Computed values

Task: estimate the r2SCAN+D3(BJ) result for a freestanding sheet of CaPS3 (R-3, rhombohedral) (4L).
Answer: ionization potential 7.05 eV

Task: estimate the DFT-HSE06 result for the (010) Pb4Cd2S3Se3 surface (C2/m, monoclinic) (film 12.4 angstroms in thickness).
Answer: ionization potential 4.93 eV

Task: estimate the HISS result for the (100) surface of InGa4P2As3 (I-4m2) (8.0 Å film).
Answer: ionization potential 5.73 eV

Q: What does DFT-r2SCAN give for the (010) surface of Fe2P2O7 (iron(II) diphosphate) (P21/c, monoclinic) (film 4.9 angstroms in thickness)?
A: The ionization potential is 5.26 eV.

Q: What does DFT-PBEsol give for a substitutional Te impurity at the Br site (next to 3 Pb) in a sheet of calcium lead bromide CaPb2Br6 (1/18 substitution) (remark: doubtful)?
A: The ionization potential is 6.37 eV.

Task: estimate the DFT-PBEsol result for the (001) surface of DyAlO3 (dysprosium orthoaluminate) (Pnma, orthorhombic) (film 5.2 angstroms in thickness).
Answer: ionization potential 4.00 eV

Task: estimate the DFT (LDA) result for the (11-20) surface of YH2Cl (P6/mmm) (11.4 Å film).
Answer: ionization potential 4.82 eV

Task: estimate the DFT-HSE06 result for a freestanding sheet of RhBr3 (rhodium bromide).
Answer: ionization potential 7.15 eV

Task: estimate the r2SCAN+D3(BJ) result for the (010) surface of ZnSe (Pmmn) (12.3 Å film).
Answer: ionization potential 5.85 eV
Experimentally, ZnSe (F-43m) has an ionisation energy of 6.7 eV (approximate value).

Q: What does DFT-r2SCAN give for a neutral Te antisite on the Se site (site 4 of 8) in a sheet of Mo5Se8Te2 (30-atom supercell) (remark: doubtful)?
A: The ionization potential is 5.30 eV.

Task: estimate the DFT-r2SCAN result for the (110) surface of barium tin oxide Ba2Sn3O8 (C2/m, monoclinic) (film 17.1 angstroms in thickness).
Answer: ionization potential 5.07 eV

Task: estimate the DFT-HSE06 result for the (010) BaCuSbSe3 surface (P21/m, monoclinic) (film 8.2 angstroms in thickness).
Answer: ionization potential 4.67 eV

Q: What does DFT-PBEsol give for the (010) surface of gallium aluminum arsenide Ga2Al3As5 (Cm, monoclinic) (film 6.0 angstroms in thickness)?
A: The ionization potential is 5.24 eV.

Task: estimate the DFT-r2SCAN result for the (010) surface of TlHClBr (Cm) (12.5 Å film).
Answer: ionization potential 6.26 eV

Q: What does DFT-HSE06 give for the (001) surface of barium iridium phosphide BaIrP (Cmce, orthorhombic) (film 3.8 angstroms in thickness)?
A: The ionization potential is 4.70 eV.

Q: What does r2SCAN+D3(BJ) give for the (010) SrHOBr surface (C2/m, monoclinic) (film 6.4 angstroms in thickness)?
A: The ionization potential is 5.89 eV.